Calculated properties

* Ir2P, (111) film, about 10 Å thick, with Ru for the outermost Ir: optB88-vdW vacuum work function 4.95 eV
* TaNbRu2 (space group P4/mmm), (110) surface, 8.7 Å film: PBE vacuum work function 4.63 eV
* NbMo₅ (space group P2/m), (100) facet, d_slab = 11.0 Å: PBE vacuum work function 3.90 eV
* Sb₄PTe₅, free-standing 2D crystal, pair in the far arrangement: PBE (remark: doubtful) vacuum work function 5.13 eV
* SrB6 (space group Pm-3m), (110) surface, 11.8 Å film: PBEsol vacuum work function 4.96 eV; vs experiment: SrB6 (Pm-3m): work function 2.67 eV (thermionic emitter)
* fully lithiated graphite (LiC₆), (101̄0) facet, d_slab = 7.5 Å: PBEsol vacuum work function 5.57 eV
* orthorhombic PtSi (space group Pnma), (100) surface, 8.4 Å film: PBEsol vacuum work function 5.02 eV; vs experiment: PtSi (Pnma): work function 4.97 eV
* γ-phosphorus(V) nitride, (100) facet, d_slab = 6.5 Å: PBE+D4 vacuum work function 6.63 eV
* LuNi2Ge2 (space group I4/mmm), (100) surface, 4.0 Å film: r2SCAN vacuum work function 4.57 eV
* MoRu (space group P-6m2), (11-20) surface, 4.1 Å film: PBEsol vacuum work function 4.16 eV
* B2 ruthenium monosilicide, (110) facet, d_slab = 10.3 Å: PBEsol vacuum work function 5.02 eV
* Ru2Rh (space group Cmcm), (001) surface, 6.4 Å film: r2SCAN vacuum work function 5.10 eV
* epsilon-Au₃In, (100) facet, d_slab = 4.7 Å: PBE+D3(BJ) vacuum work function 4.53 eV
* lanthanum nickel borocarbide (space group I4/mmm), (100) facet, d_slab = 7.5 Å: PBEsol vacuum work function 3.86 eV
* SrCuMnAs₂ (space group I4̄m2), (100) facet, d_slab = 6.0 Å: PBEsol vacuum work function 3.86 eV
* Pd₂Au₃Ag (space group C2/m), (100) facet, d_slab = 11.6 Å: PBEsol vacuum work function 5.30 eV
* Cd₂NF (space group R3̄m), (112̄0) facet, d_slab = 5.2 Å: RPBE vacuum work function 4.06 eV
* AlCu (space group P4/mmm), (110) facet, d_slab = 11.8 Å: PBE vacuum work function 4.45 eV
* ScBiSb₂Te₆, lead atom occupying an antimony lattice site (Pb_Sb) (site 1 of 2) in a sheet, sublattice concentration 1/4: PBEsol (remark: doubtful) vacuum work function 4.98 eV
* elemental rhodium, thin (110)-oriented layer, around 8 angstroms thick, outermost rhodium swapped out for iron: rev-vdW-DF2 vacuum work function 4.38 eV
* Fe₂AsI (space group P4mm), free-standing 2D crystal, 2 layers thick: PBE+rVV10L (remark: doubtful) vacuum work function 5.20 eV
* TiCrS₄ (space group P2/m), free-standing 2D crystal, 2 layers thick: rev-vdW-DF2 vacuum work function 6.15 eV
* HfSeTe (space group P3m1), free-standing 2D crystal, 3 layers thick: LDA (remark: doubtful) vacuum work function 5.04 eV
* CoFe (space group Cmmm), (010) facet, d_slab = 10.0 Å: PBEsol vacuum work function 5.06 eV